* Sr3Si3H2 [No. 63]: PBEsol ΔH_f -0.46 eV per atom